Computed values

tetragonal Zr2SiAsSe2 in P-4m2, no. 115 was studied in r2SCAN+rVV10, where its heat of formation equals -1.2 eV per atom.
orthorhombic Zn3WN4 in Pmn21, no. 31 was studied in r²SCAN, where its heat of formation equals -0.4 eV per atom.